Simulation summary

| Crystal | Functional | r_Ti–Si (new bond in product 1) [Å] | Mayer bond index for the Ti-Si bond formed in the first product | Partial atomic charge (Hirshfeld) on Ti in product 1 [e] | d(H–C) of the new bond in the second product [Å] | H-C Mayer BO (bond formed, product 2) |
|---|---|---|---|---|---|---|
| the gas-phase silylation Ti(CH3)2Cp2 + SiH4 → Ti(SiH3)(CH3)2Cp + CpH | ωB97X-D3(BJ) | 2.56 | 0.89 | 0.36 | 1.11 | 0.92 |